Computed values

Calculations on CH3OH* dissociation to CH3* + OH* on Ir(111) with 1.9 acac/nm² preadsorbed (1.61 nm² cell, acac: acetylacetonate) with harmonic transition-state theory on RPBE//rev-vdW-DF2 (remark: the barrier may be too high, as the path starts above the reactants' lowest state; only an estimate, as no saddle converged) yield a log10 of the backward rate constant in s⁻¹ (300 °C, per site at unit coverages) of -7.9 and a log10 of the reaction probability per collision from the gas (300 °C, if the layer doesn't block it) of -23.2.